| Compound | Space group | Case | Theory | Result |
|---|---|---|---|---|
| Cs2TeO2F4 | I4/mmm | - | LDA | mean electron mass 0.85 m_e |
| Li4MnTe4 | I-42m | - | r²SCAN | net moment 0.3 μB/atom |
| Mg5Ir6Al | Immm | - | MACE-MPA-0 (machine-learned potential) | volume 15 Å³/atom |
| CdB2O4 | I4/m | -1.2% [001] uniaxial strain | GGA-PBEsol | mean electron mass 0.59 m_e |